formula  symmetry  case  functional  remark  result
bixbyite dysprosium oxide  -  Cu dopant on a Dy site, on the 8a site with 6 O neighbours at a mean 2.28 Å  HSE06  -  distance between Cu and its nearest neighbor O in the +2 charge state 1.91 Å; copper displacement from the lattice site in the +2 charge state 0.00 Å; distance between Cu and its nearest neighbor O in the +1 charge state 1.98 Å; copper displacement from the lattice site in the +1 charge state 0.17 Å; distance between Cu and its nearest neighbor O in the 0 charge state 2.09 Å; copper displacement from the lattice site in the 0 charge state 0.00 Å
wurtzite AlN  P63mc  S on N's site next to a vacancy of Al, net spin 2 μB at charge 0 and 1 μB at charge -1, in a metastable form at charge -1  DD-r2SCAN  such values missed their lab check  photon energy of vertical emission on electron capture at charge 0, if radiative 3.18 eV; vertical optical ionization energy, electron to the conduction band, initial charge state -1 4.86 eV; vertical photoluminescence energy for hole capture at charge -1 1.79 eV; vertical photoionisation energy for hole release from charge state 0 3.47 eV
Sc-N bond breaking by H3PO4(aq) in ScN modeled as a ScF2(H2O)-NHSc(OH)2(H2O) cluster  -  3 further explicit waters, etchant at 1 mol/L, a path on which the metal first binds the new group  ωB97M-V/SMD//B3LYP-D4  this method missed its lab check; the change with temperature is unreliable; the metal has fewer neighbors than in many solids, so may react far more easily than its film; the metal may hold too few waters; ωB97M-V's barriers on metals are below measured ones; forms with a further bridge, which can be much lower, were left out  activation free energy at 80 °C (largest rise from the reactants or any earlier minimum, on or off the pathway) 62.0 kJ mol⁻¹; common logarithm of the transition-state theory (TST) rate per bond per second in 1 molar etchant at 80 °C 3.7; activation free energy at 160 °C (largest rise from the reactants or any earlier minimum, on or off the pathway) 64.1 kJ mol⁻¹; common logarithm of the transition-state theory (TST) rate per bond per second in 1 molar etchant at 160 °C 5.2
gaseous PClBr2  -  name: dibromochlorophosphine  binary-encounter-Bethe (BEB) theory on G0W0 levels//ωB97X-D3(BJ)  not checked against measurements  total ionisation cross section σ_ion for 12 eV electrons 0.677 Å²; total ionisation cross section σ_ion for 15 eV electrons 2.98 Å²; total ionisation cross section σ_ion for 20 eV electrons 6.91 Å²; total ionisation cross section σ_ion for 30 eV electrons 11.7 Å²; total ionisation cross section σ_ion for 50 eV electrons 15.0 Å²; total ionisation cross section σ_ion for 70 eV electrons 15.3 Å²
reaction Ni(EtCp)2(g) + 3 Al(N(CH3)2)3(g) → NiAl3(s) + 23/2 C2H2(g) + 9 HCN(g) + 20 H2(g)  -  -  RPBE//rev-vdW-DF2  this method missed its lab check, putting depositions too far uphill  reaction energy without zero-point or thermal corrections 43.01 eV; reaction free energy at 200 °C with each gas at 1 bar 12.19 eV; reaction free energy at 300 °C with each gas at 1 bar 6.99 eV; reaction free energy at 400 °C with each gas at 1 bar 1.73 eV
a-GaZnO (Ga:Zn = 1:5)  -  Zn atom (bonded to 4 O; 3.03 Å from the defect) at interstitial H (charge -1; as a hydroxyl; nearest metals Zn at 2.4 Å, Zn at 2.5 Å, Zn at 2.6 Å, Zn at 2.6 Å and Zn at 2.8 Å)  r²SCAN  such values missed their lab check; a learned potential made the glass; it may ionize in a larger cell; metals trap two of the electrons, and in HSE06 such forms are almost never as stable as charge +1; includes a lasting rearrangement of the glass; the sign means little, as η is near 1  electric quadrupole interaction constant C_Q(⁶⁷Zn) 19.2 MHz; asymmetry η_Q of the quadrupole coupling tensor 0.92
a-GaZnO (Ga:Zn = 1:1)  -  random O atom, defect-free  r2SCAN with half a core hole  such values missed their lab check; a learned potential made the glass  mean O K-edge NEXAFS onset of the 5 sites having 3 Ga as bonded neighbours (threshold of 0.25 Mb, spectra broadened by 1 eV and calibrated to the experimental peak of ZnO) 532.89 eV; mean E_onset at the O K edge (12 sites bonded to 1 Ga + 2 Zn, threshold 0.25 Mb, broadening 1 eV, calibrated to expt. ZnO peak) 532.18 eV; mean E_onset at the O K edge (12 sites bonded to 1 Ga + 3 Zn, threshold 0.25 Mb, broadening 1 eV, calibrated to expt. ZnO peak) 532.42 eV; normalized first moment of the O K-edge absorption spectrum over 528–548 eV (1 eV broadening, calibrated to the measured ZnO peak, 64-site average) 539.09 eV; centroid energy E_c of the O K-edge X-ray absorption spectrum (integration window 528–548 eV, 1 eV broadening, measured ZnO peak as energy calibrant, smallest value for 64 sites) 538.48 eV; O K-edge XANES centroid energy (max. of 64 sites, range 528–548 eV, broadening 1 eV, calibrated to the expt. ZnO peak) 539.66 eV
amorphous In-Ga-Zn-O (In:Ga:Zn = 3:1:1)  -  In atom (neighbours O at 2.08, 2.13, 2.13, 2.14 and 2.26 Å; nearest metal Zn at 3.15 Å; 5.05 Å from the defect) at an O vacancy holding one H (charge 0; as H on metal; the missing O was bonded to 2 In and 1 Zn; nearest metals In at 1.9 Å, Zn at 2.0 Å, In at 2.5 Å, Ga at 3.3 Å and In at 3.5 Å)  LAK on r2SCAN geometries  not checked against measurements; a learned potential made the glass; it may ionize in a larger cell; the isotropic part lacks core polarization; this form is never the stable one in HSE06  a_iso(¹¹⁵In) 82.0 MHz; smallest-magnitude eigenvalue of the In-115 hyperfine matrix 80.0 MHz; second-strongest principal hyperfine coupling to the indium-115 nucleus 81.0 MHz; principal ¹¹⁵In hyperfine coupling constant of greatest magnitude 84.0 MHz
GaN (gallium nitride)  -  pair made of a Fe dopant on a Ga site and a F interstitial, net spin 3 μB at charge +1 and 4 μB at charge 0, in a metastable form at charge +1  r²SCAN  the same atoms are lower as another defect; the pair isn't bound at some charges; one charge would lose its carrier to a band; such energies were too low in their lab check  photon energy of vertical emission on electron capture at charge +1, if radiative 2.17 eV; vertical photoionisation energy for hole release from charge state +1 0.20 eV
monoclinic hafnium oxide  P2_1/c  pair made of an Al dopant on a Hf site and a S dopant on an O site, charge 0, spin 1/2, on the O site with 3 Hf at a mean 2.08 Å, about C1 symmetry  HSE06  this charge is never the stable one  total aluminum spin population 0.00 electrons; total hafnium spin population 0.05 electrons; total oxygen spin population 0.48 electrons; total sulfur spin population 0.48 electrons
O vacancy close to the o-HfO2(100)/a-Al2O3 heterointerface  -  0.1 Å into the amorphous Al2O3 from interface 2, at a site bonded to 2 Al + 2 Hf  HSE06  one site in one model  M_tot (spin) for charge state -1 1 μB; d_min(Al–Al) across the vacancy, q = -1 2.81 Å; largest local magnetic moment by Hirshfeld analysis, on Hf, charge state -1 0.39 μB
amorphous SiO2 on amorphous InGaZnO4 (model 2)  -  Zn atom (bonded to 4 O at 1.90 to 2.09 Å; 3.2 Å from the defect's centre; 1.8 Å into the amorphous InGaZnO4 from the interface) at an O vacancy with added F (charge +1; 4.0 Å into the amorphous InGaZnO4 from the interface) in a stack  PBEsol ΔSCF on HSE06 geometries  atoms' shifts narrowly missed their lab check; one small model of the interface; includes a wider rearrangement of the stack; atoms move off their sites  Zn 2p core-level shift relative to the same atom in the defect-free structure -0.02 eV; initial-state term of ΔE_B(Zn 2p) relative to the same atom in the defect-free model -0.06 eV; final-state (screening) contribution to the Zn 2p binding energy shift relative to the same atom in the defect-free structure 0.04 eV
adsorbate-free cubic-phase TaN(100) with structural distortion  -  surface N atom (bonded to 4 Ta, and to Ta of the adsorbate; 0.4 Å above the adsorbate-free surface's top heavy atom) beside intact adsorbed Ta(NMe2)5, coverage 0.65 per nm²  r2SCAN+rVV10  the thin slab distorts; the surface is metastable, as it has a lower form; partly dissociated, with a bond stretched by over 18%  N-Ta bond length (min) 2.18 Å; longest N-Ta bond distance 2.36 Å; N–Ta bond length to the adsorbate 2.09 Å
HfSiO4 (hafnium silicate)  I4_1/amd  pair made of a B dopant on a Si site and an O vacancy, charge 0, spin 1/2, about Cs symmetry, nucleus: Si with 4 O at 1.62 to 1.64 Å, 2.95 Å from the atom with the most spin  DD-PBE0 on HSE06 geometries  -  net unpaired spin inside the atomic Voronoi polyhedron 0.008 electrons
adsorbed CH3NC(CH3)NCH2 on Co/Si-terminated CoSi2(110)  -  -  detailed balance with unit sticking on optB88-vdW//rev-vdW-DF2  the same calculation in rev-vdW-DF2 missed its lab check on binding energies  log10 of the desorption rate constant in s⁻¹ at 200 °C -15.8; log10 of the desorption rate constant in s⁻¹ at 300 °C -9.7; log10 of the desorption rate constant in s⁻¹ at 400 °C -5.4
ZrCpCl3* + AlCl3* → ZrCpCl2* + AlCl4* over the Al-terminated D0₂₃-ZrAl3(110) slab  -  -  rev-vdW-DF2  this method missed its lab check; further bonds break past the saddle  energy barrier measured from the isolated adsorbed reactants 0.49 eV
Ta2C (tantalum hemicarbide)  P-3m1  vacancy-assisted Fe migration, on Ta's site, paired with a vacancy of Ta  PBEsol on r2SCAN geometries  the same calculation in r2SCAN missed its lab check  diffusion activation energy at constant vacancy concentration 2.30 eV
substitutional Cl at the O site in a-InGaZnO with In:Ga:Zn = 1:3:6  -  mean over sites  HISS + transition-state theory with r2SCAN prefactors  a learned potential made the glass; not checked against measurements; a lower hop is often missed; one hop doesn't show how mobile it is  log10 k_hop for Cl relocating by its lowest-barrier hop, k in s⁻¹, q = +1, 100 °C -4.2; log10 k_hop for Cl relocating by its lowest-barrier hop, k in s⁻¹, q = +1, 250 °C 0.8; log10 k_hop for Cl relocating by its lowest-barrier hop, k in s⁻¹, q = +1, 400 °C 3.6
Sc-doped InP (F-43m, 6.1×10²⁰ cm⁻³, 3.12% of In sites substituted)  -  periodic array of neutral dopants, at the undoped r2SCAN+rVV10 lattice, no spin-orbit coupling  r²SCAN  not checked against measurements  mean position above E_v of the Sc d level in the conduction band 2.19 eV; Sc d-band minimum in the conduction band (relative to E_V) 1.99 eV; upper limit of the conduction-band Sc d level above the valence band maximum (VBM) 2.52 eV; filling fraction of the Sc d band within the conduction band 0.0 %; Sc-projected weight of the Sc d resonance in the conduction band 49 %
BiSbTe3  P2/m  In dopant on a Sb site, an ordered alloy  HSE06  an unsure finite-size correction; spin-orbit coupling matters here, and is left out; a charge may not be stable; a lower state may be missing; this method missed its lab check  (0/2−) charge transition level above the VBM 0.55 eV; (0/2−) charge transition level below the CBM 0.09 eV
HfZrO4 (HZO)  Pc  pair made of a La dopant on a Hf site and a H interstitial, polar orthorhombic phase, Hf and Zr in alternate (001) planes, charge -1, spin 1/2, about C1 symmetry, nucleus: O with 1 Hf at 2.10 Å, 2 Zr at 2.12 to 2.20 Å and 1 La at 2.50 Å, 2.2 Å from the atom with the most spin  r2SCAN on HSE06 geometries  this charge is never the stable one; in a test radical the isotropic part was over 25% off the all-electron value  isotropic ¹⁷O hyperfine constant A_iso -11.0 MHz; electron–nuclear dipolar coupling constant T for ¹⁷O (A∥ = A_iso + 2T) -5.42 MHz
rutile-type TiO2 with 1 substitutional Lu on the Ti sublattice and 1 interstitial H per 16-formula-unit cell  -  lowest arrangement found, stress-free, space group P1, the ideal rutile cell's axes a ≤ b  PBEsol on r2SCAN+rVV10 geometries  not checked against measurements; the rutile cell can't hold a distortion that may lower it  average a-axis dynamical effective charge of titanium 5.96 e; average Born effective charge of Ti along the b axis 6.05 e; mean Born effective charge Z*_cc of Ti 7.32 e; average a-axis dynamical effective charge of lutetium 4.37 e; average Born effective charge of Lu along the b axis 4.47 e; mean Born effective charge Z*_cc of Lu 4.79 e
SiH(CH3)3 adsorbed on Cl-precovered Mo(110) with 8.0 Cl atoms per nm²  -  1.12 nm² cell  rev-vdW-DF2  -  net atoms-in-molecules (AIM) charge of the adsorbate 0.01 e; work function change upon adsorption, ΔΦ -0.20 eV; largest harmonic frequency of the adsorbed species 3013 cm^-1
free-standing 1T-HfSe2 ML with CH in place of one Se atom  -  -  r2SCAN+rVV10  depends on the cell's size; a lower bound, as the guest's own compounds aren't counted; not checked against measurements  neutral formation energy, Hf-rich, with C from graphite and H from H2 gas 0.67 eV; neutral formation energy, Se-rich, with C from graphite and H from H2 gas 2.87 eV
formation of cyclo[CCCHCHCH]* and H* from cyclo[CCHCHCHCH]* on the Sc/Si-terminated ScSi(010) slab (bulk axes c < a < b)  -  -  RPBE//rev-vdW-DF2  -  activation energy from the adsorbed reactant 1.56 eV
an N dangling bond (backed by two Si) near the interface of nitrided SiO2 on Si(110)  -  0.3 Å into the amorphous SiO2 from interface 2, total charge 0, reaction: N-H → bare N + H on a nearby anion  HSE06  one path at one site in one model; the end is hardly a minimum; not checked against measurements  reverse barrier 0.03 eV; reaction energy 2.29 eV
MgSe4Zn3  P-43m  Cr dopant on a Zn site, an ordered alloy, with the pure elements as reservoirs  HSE06  a hybrid suits this metal reservoir poorly; not checked against measurements  formation energy (E_F = E_g/2) 0.65 eV; thermodynamically stable charge state at E_F = E_VBM + E_g/2 0.00 e; formation energy at the VBM for charge state +1 0.06 eV; formation energy at the VBM for charge state 0 0.65 eV; formation energy at the VBM for charge state -1 2.98 eV
(100) surface of silicon, initially bare with p(2×2) buckled dimers, after addition of 13.5 fluorine atoms per square nanometer  -  one impact of a neutral 25 eV Ne atom, incident along the normal, on a line that passes 0.72 Å from F 1.0 Å above the top and 1.81 Å from Si 0.2 Å below the top, slab at 0 K, depths below the host's highest atom, negative above it  r2SCAN molecular dynamics  one trajectory, not a mean  E_k(projectile) at t = 0.8 fs 24.99 eV; E_k(projectile) at t = 5 fs 24.82 eV; E_k(projectile) at t = 9.3 fs 22.24 eV; E_k(projectile) at t = 13.2 fs 12.60 eV; E_k(projectile) at t = 14.4 fs 10.42 eV; E_k(projectile) at t = 20.9 fs 10.53 eV
rutile germanium dioxide  P4_2/mnm  Cr dopant on a Ge site, net spin 1 μB at charge +1 and 2 μB at charge 0  HISS  this method missed its lab check  (+/0) charge transition level above the VBM 0.20 eV; (+/0) charge transition level below the CBM 4.84 eV
ferroelectric Pca2_1 Hf0.5Zr0.5O2(001) film sandwiched between Ti-terminated TiN(111) electrodes under short-circuit conditions  -  8 cation planes thick, ordered alloy, rock-salt TiN strained to fit the film, abrupt single-domain model, polarization counted from cubic fluorite, with 1/2 N added for each outermost cation at its top interface, at the top electrode  LDA on r2SCAN+rVV10 geometries  the same calculation in r2SCAN+rVV10 missed its lab check; a band edge is near the Fermi level in r2SCAN+rVV10, so carriers may spill into the film; electrons in the film probably pin an interface's barrier; includes any change in the interface's bonding  Δφ_Bn on switching P from pointing toward the electrode to pointing away from it 0.80 eV
a Si dangling bond (backed by three C) near the interface of SiO2 on the polar faces of 4H-SiC  -  0.8 Å into the 4H-SiC from interface 1, the Si face, (0001), of 4H-SiC against SiO2, total charge 0, reaction: Si-F → bare Si + F in a nearby bond  HSE06  one path at one site in one model; the bonds that change differ from those named; not checked against measurements  activation energy of the forward reaction 1.93 eV; reverse barrier 0.32 eV; reaction energy 1.61 eV
rutile-type TiO2 with 1 Er on the Ti sublattice and 1 F on the O sublattice per 8-formula-unit cell  -  lowest arrangement found, stress-free, space group Cm, the ideal rutile cell's axes a ≤ b  PBEsol  the same calculation in r2SCAN+rVV10 missed its lab check; functionals disagree on how polar it is; undoped rutile TiO2 comes out much too soft  relative weight of the soft mode in the phonon part of the permittivity (E ∥ a) 0.66; Δε_soft/ε_ion along b 0.66; Δε_soft/ε_ion along c 0.23